6R-TaSe2 (R3m), As substituting for Ta (site 2 of 2), 1 in 8 by DFT (LDA) -> DOS within ~0.4 eV of EF 0.404 states/eV per atom
hexagonal niobium diselenide (P6₃/mmc, no. 194), substitutional Y impurity at the Nb site (site 2 of 2), substituted fraction x = 1/12 by r²SCAN+D3(BJ)-ATM -> substitutional energy -0.8 eV
orthorhombic Sr₂CuZn₇ intermetallic (C222, no. 21), substitutional Ni impurity at the Zn site (site 4 of 5), substituted fraction x = 1/21 by vdW-DF-cx -> DOS within ~0.4 eV of EF 0.512 states/eV per atom
tetragonal sodium tetraiodoaluminate (100) (I4̄, no. 82), 17.8-Å-thick slab by HISS+SOC -> conduction band minimum below the vacuum level 2.3 eV
triclinic MgGaAlSe₃Te (P1, no. 1) by PET-OMat-S (machine-learned potential) -> bulk modulus K 31 GPa
cubic TiNbWAl intermetallic (F4̄3m, no. 216), neutral antisite Ti on the W sublattice, pure-element reservoirs, 32-atom supercell by r²SCAN-L (remark: doubtful: it includes the strain energy of another functional's geometry) -> E_f 0.5 eV
trigonal CV₂ (P3̄m1, no. 164), substitutional Re impurity at the vanadium site, substituted fraction x = 1/18 by DFT (r2SCAN) -> DOS within ~0.4 eV of EF 0.512 states/eV per atom
MoCo2Al (Fm-3m), (110) surface, 4.1 Å film by DFT (PBEsol) -> workfunction 4.9 eV